r2SCAN + SOC predicts that C$_9$H$_8$N$_4$ [P2$_1$] has a valence spin splitting of 0.00 meV and a conduction spin splitting of 0.00 meV.
r2SCAN + SOC predicts that mercuric iodide (HgI$_2$) [Cmc2$_1$] has a valence spin splitting of 2 meV, a conduction spin splitting of 10 meV and a conduction spin splitting coefficient α of 0.18 eV Å.
r2SCAN + SOC gives LiTlThSe3 [Cmcm] a valence spin splitting of 0.00 meV, a valence spin splitting coefficient α of 0.00 eV Å, a conduction spin splitting of 0.00 meV and a conduction spin splitting coefficient α of 0.00 eV Å.
r2SCAN + SOC predicts that zinc indium sulfide (ZnIn$_2$S$_4$) [I$\bar{4}$2m] has a valence spin splitting of 0.00 meV and a conduction spin splitting of 0.00 meV.
r2SCAN + SOC predicts that ZrP$_2$S$_8$ [P$\bar{4}$n2] has a valence spin splitting of 1 meV and a conduction spin splitting of 0.00 meV.
r2SCAN + SOC predicts that lead titanate (PbTiO$_3$) [C2/c] has a valence spin splitting of 0.00 meV, a valence spin splitting coefficient α of 0.00 eV Å, a conduction spin splitting of 0.00 meV and a conduction spin splitting coefficient α of 0.00 eV Å.
r2SCAN + SOC gives GaInCdTe$_2$Se$_2$ [C2] a valence spin splitting of 0.00 meV, a valence spin splitting coefficient α of 0.11 eV Å, a conduction spin splitting of 0.00 meV and a conduction spin splitting coefficient α of 0.27 eV Å.
r2SCAN + SOC predicts that ZnAt$_2$ [P4$_2$/nmc] has a valence spin splitting of 0.00 meV, a valence spin splitting coefficient α of 0.00 eV Å, a conduction spin splitting of 0.00 meV and a conduction spin splitting coefficient α of 0.00 eV Å.